Calculated properties

Task: estimate the DFT-r2SCAN result for In4Sn5Bi (space group P4/mmm).
Answer: ρλ product along the least favorable axis 12.9 ×10⁻¹⁶ Ω m²

Q: What does DFT-r2SCAN give for BaMg9Zn2 (space group I4_1/amd)?
A: The heat of formation is -0.1 eV/atom.

Task: estimate the r2SCAN+U shifted to the HSE06 gap result for Na2Fe(CO3)(PO4) (space group P2_1/m).
Answer: b-axis refractive index at 589 nm 1.62, refractive index (589 nm, nearly ⊥ bc plane) 1.65 and refractive index (589 nm, 5° from c) 1.76

Q: What does DFT-r2SCAN give for Lu3AlO6 (space group Cmc2_1)?
A: The computed minimum direct band gap is 4.75 eV.

Task: estimate the r2SCAN+rVV10 result for the 119Sn Mössbauer spectrum of Ca2SnBi (space group P4/mmm).
Answer: Sn isomer shift δ (vs. CaSnO3 or SnO2) 2.30 mm/s, QS(Sn) 2.01 mm/s, EFG Vzz (Sn) -24.3 ×10²¹ V/m² and tin electric field gradient (EFG) asymmetry parameter 0.00

Q: What does r2SCAN shifted to the HSE06 gap give for TlS2AtO8 (space group C2/m)?
A: The long-wavelength refractive index is 1.80, the electronic contribution to the dielectric constant is 3.23, the optical constant n at 589 nm is 1.84, the birefringence Δn at long wavelengths is 0.258, the birefringence at 589 nm is 0.293 and the Abbe no. is 25.

Task: estimate the DFT-r2SCAN result for Sr2ScAlO5 (space group Ima2).
Answer: EFG Vzz (Sr) 6.30 ×10²¹ V/m², strontium electric field gradient (EFG) asymmetry parameter 0.91, Sr NQCC (absolute value) 46.4 MHz, highest pure quadrupole resonance frequency of strontium 7.19 MHz, EFG Vzz (Sc) 6.41 ×10²¹ V/m² and scandium electric field gradient (EFG) asymmetry parameter 0.34

Q: What does DFT-r2SCAN give for La2AgAu4Zn3 (space group P-4m2)?
A: The reflectivity for light of wavelength 450 nm is 50 %, the reflectivity for light of wavelength 550 nm is 64 %, the reflectivity for light of wavelength 633 nm is 69 % and the reflectivity for light of wavelength 650 nm is 68 %.

Task: estimate the DFT-r2SCAN result for GdCr4Al8 (space group I4/mmm) (remark: metallic, and in good metals electrons carry most of the heat).
Answer: B/G ratio 1.13, speed of sound (longitudinal) 6.81 km/s, speed of sound (transverse waves) 4.34 km/s, average acoustic velocity 4.77 km/s, T_Debye 560 K and glass limit of κ_lat 1.3 W/(m K)

Q: What does DFT-r2SCAN give for La2Ga3Ge (space group Pmm2)?
A: The K0 is 75 GPa.

Q: What does DFT-r2SCAN give for Sc3N2S (space group P-3m1)?
A: The ε2 at 0.5 eV excluding the intraband (Drude) term is 0.04, the ε2 at 0.75 eV excluding the intraband (Drude) term is 1.3, the ε2 at 1 eV excluding the intraband (Drude) term is 13, the ε2 at 1.25 eV excluding the intraband (Drude) term is 19, the ε2 at 1.5 eV excluding the intraband (Drude) term is 7.8 and the ε2 at 2 eV excluding the intraband (Drude) term is 2.6.

Task: estimate the r2SCAN shifted to the HSE06 gap result for Li2ZnSiO4 (lithium zinc silicate) (space group P2_1/c).
Answer: long-wavelength refractive index 1.64, electronic contribution to the dielectric constant 2.68, optical constant n at 589 nm 1.65, birefringence Δn at long wavelengths 0.020, birefringence at 589 nm 0.021 and Abbe no. 63

Q: What does DFT-r2SCAN give for TiW (space group P4/nmm)?
A: The small-sphere absorption in water over the 400–700 nm range is 12 μm²/μm³ and the small-sphere absorption in water over the 700–1350 nm range is 4.5 μm²/μm³.

Task: estimate the r2SCAN + SOC result for TiMnCoPt (space group F-43m).
Answer: Mn orbital moment for magnetization along the a axis 0.017 μB, Co orbital moment for magnetization along the a axis 0.037 μB and Pt orbital moment for magnetization along the a axis 0.057 μB

Q: What does r2SCAN+rVV10 shifted to the HSE06 gap give for K2TeI4Cl2 (space group C2/m)?
A: The refractive index (589 nm, nearly ⊥ bc plane) is 2.22, the refractive index (589 nm, 8° from c) is 3.02 and the b-axis refractive index at 589 nm is 3.17.

Task: estimate the DFT-r2SCAN result for Y6Se2S3 (space group R-3m).
Answer: 11 component of the elastic stiffness tensor in Voigt notation 134 GPa, 12 component of the elastic stiffness tensor in Voigt notation 42.6 GPa, 13 component of the elastic stiffness tensor in Voigt notation 62.3 GPa, 33 component of the elastic stiffness tensor in Voigt notation 125 GPa, 44 component of the elastic stiffness tensor in Voigt notation 54.6 GPa and 14 component of the elastic stiffness tensor in Voigt notation -25.9 GPa